First-principles data

0.25 ML O(hcp)/Ru(0001)-(2×2), N atom (in C2H6N; bonded to 2 C, and to 2 Ru of the surface) of the adsorbed product of the step Hf(NMe2)4 → Hf(NMe2)3* + NMe2*, 0.99 nm⁻² coverage by RPBE ΔSCF on r2SCAN+rVV10 geometries (remark: its lab check passed, but had no case like this; the product may have lower forms) → N 1s BE (vs. E_F, one-point calibration to experiment) 398.63 eV
α-cristobalite SiO2(101) surface with 4.9 single silanol groups per nm², N atom (in C6H19AlN3; bonded to H, 2 C and Al; donating an H bond to O) of reacted Al(NMe2)3 (turned into C6H19AlN3 (with H from the slab, on O)), 0.61 nm⁻² coverage by HSE06 ΔSCF on r2SCAN+rVV10 geometries (remark: its lab check passed, but had no case like this; other products may be lower) → N 1s core-electron binding energy (CEBE) from the adsorbate-free substrate's vacuum level on a scale anchored to one measured line 406.45 eV
hydroxylated m-HfO2(-111) slab with 2.3 singly coordinated and 2.3 bridge-bonded OH groups per nm² of surface, N atom (in C6H17HfN2O; bonded to 2 C and Hf, and to Hf of the surface) of the adsorbed product of the step O-Hf(NEtMe)3* + H2O → O-Hf(NEtMe)2(OH)* + HNEtMe (earlier: Hf(NEtMe)4 binds at O-H and loses NEtMe as HNEtMe), 0.76 nm⁻² coverage by HSE06 ΔSCF on r2SCAN+rVV10 geometries (remark: its lab check passed, but had no case like this; the product may have lower forms) → N 1s core-electron binding energy (CEBE) from the adsorbate-free substrate's vacuum level on a scale anchored to one measured line 403.14 eV
β-Si3N4 (0001) with surface densities of 6.0 nm⁻² for NH2 and 6.0 nm⁻² for NH, N atom (in C7H13HfN2; bonded to 2 C and Hf; accepting an H bond from N) of the adsorbed product of the step N-Hf(C5H5)(NMe2)2* + NH3 → N-Hf(C5H5)(NH2)(NMe2)* + HNMe2 (earlier: HfCp(NMe2)3 binds at N-H and loses NMe2 as HNMe2), 0.67 nm⁻² coverage by PBEsol ΔSCF on r2SCAN+rVV10 geometries (remark: its lab check passed, but had no case like this; the product may have lower forms) → N 1s core-electron binding energy (CEBE) from the adsorbate-free substrate's vacuum level on a scale anchored to one measured line 402.00 eV, E_B(N 1s) − E_B(substrate N 1s) 1.45 eV
uncovered, distorted (100) face of TaN in its cubic phase, surface N atom (bonded to 5 Ta, and to Si of the adsorbate; 0.4 Å below the adsorbate-free surface's top heavy atom) beside reacted SiH4 (split into SiH2 (on N and Ta) and 2 × H (on Ta)), 0.65 nm⁻² coverage by PBEsol ΔSCF on r2SCAN+rVV10 geometries (remark: its lab check passed, but had no case like this; the thin slab distorts; the surface is metastable, as it has a lower form; the slab is probably too thin, so it may be 0.4 eV off; other products may be lower) → N 1s BE (vs. E_F, one-point calibration to experiment) 398.17 eV, E_B(N 1s) − E_B(substrate N 1s) -0.46 eV
TiN(001)/a-HfO2/TiN(001) stack with 5.2 extra O atoms per nm², N atom (bonded to 4 Ti at 1.98 to 2.07 Å; 2.2 Å from the defect's centre; in the electrode's outer plane) at a Ti vacancy (in the electrode's outer plane) in a stack by PBEsol ΔSCF on r2SCAN geometries (remark: atoms' shifts narrowly missed their lab check; one small model of the interface; the stack has a lower, rebuilt form; atoms move off their sites) → N 1s BE (vs. E_F, calibrated to one measured line) 396.10 eV, N 1s binding energy shift with respect to the average peak position within the electrode without the defect -1.39 eV, initial-state part of ΔE_B(N 1s) w.r.t. the mean E_B of interior electrode sites with the defect absent -1.40 eV, core-hole relaxation part of the N 1s chemical shift with respect to the average line inside the electrode in the pristine structure 0.01 eV
gaseous (tert-butylimido)tris(diethylamido)niobium (Nb(NtBu)(NEt2)3), N atom (bonded to C and Nb), isolated molecule by r2SCAN ΔSCF on r2SCAN+rVV10 geometries (remark: its lab check passed, but lacked some of these elements) → E_B(N 1s) (E_vac = 0, calibrated to one experimental line) 401.62 eV, E_B(N 1s) − E_B(N 1s of N bonded to 3 H in gas-phase NH3) -3.90 eV, N 1s initial-state shift vs. N bound to 3 H in NH3(g) -0.81 eV, core-hole screening part of the N 1s CLS relative to N coordinated to 3 H in an isolated NH3 molecule -3.09 eV
clean Si(100)-p(2×2) with buckled dimers, N atom (bonded to 2 C and Ta; one of 3 alike) of intact adsorbed Ta(NMe2)5, 0.85 nm⁻² coverage by r2SCAN ΔSCF on r2SCAN+rVV10 geometries (remark: its lab check passed, but had no case like this; partly dissociated, with a bond stretched by over 18%; at best metastable, as a reacted form is lower; less sure, as electrons probably drifted into a level that the hole pulls down) → N 1s core-electron binding energy (CEBE) from the adsorbate-free substrate's vacuum level on a scale anchored to one measured line 404.82 eV
clean AlN(10-10), surface N atom (bonded to H and 3 Al; level with the adsorbate-free surface's top heavy atom) beside reacted MeOH (split into CH3O (on Al) and H (on N)), 1.08 nm⁻² coverage by PBEsol ΔSCF on r2SCAN+rVV10 geometries (remark: its lab check passed, but had no case like this; other products may be lower) → N 1s core-electron binding energy (CEBE) from the adsorbate-free substrate's vacuum level on a scale anchored to one measured line 402.32 eV, E_B(N 1s) − E_B(substrate N 1s) 0.96 eV
Mo(110), with half a layer of O in threefold hollows (2×1), N atom (bonded to 2 C and Sn, and to Mo of the surface; one of 2 alike) of intact adsorbed Sn(NMe2)4, coverage 0.89 per nm² by r2SCAN ΔSCF on r2SCAN+rVV10 geometries (remark: its lab check passed, but had no case like this) → N 1s BE (vs. E_F, one-point calibration to experiment) 398.41 eV
clean TiN(100), surface N atom (bonded to 5 Ti, and to Ru of the adsorbate; 0.1 Å below the adsorbate-free surface's top heavy atom) beside intact adsorbed RuO4, 0.86 nm⁻² coverage by RPBE ΔSCF on r2SCAN+rVV10 geometries (remark: its lab check passed, but had no case like this; partly dissociated, with a bond stretched by over 18%) → N 1s BE (vs. E_F, one-point calibration to experiment) 397.47 eV, E_B(N 1s) − E_B(substrate N 1s) 0.25 eV
bare TiSi2 (001) substrate (C54 phase), N atom (in C8H21N2Si; bonded to H, C and Si, and to Ti of the surface; one of 2 alike) of reacted SiH2(NHtBu)2 (split into C8H21N2Si (on Si and Ti) and H (on Si)), 0.64 nm⁻² coverage by r2SCAN ΔSCF on r2SCAN+rVV10 geometries (remark: its lab check passed, but had no case like this; the thin slab distorts; the surface is metastable, as it has a lower form; other products may be lower) → N 1s BE (vs. E_F, one-point calibration to experiment) 399.13 eV
0.25 ML O(fcc)/Ir(111)-(2×2), N atom (bonded to 3 F, and to Ir of the surface) of intact adsorbed NF3, 0.98 nm⁻² coverage by PBEsol ΔSCF on r2SCAN+rVV10 geometries (remark: its lab check passed, but had no case like this; at best metastable, as a reacted form is lower) → N 1s BE (vs. E_F, one-point calibration to experiment) 405.09 eV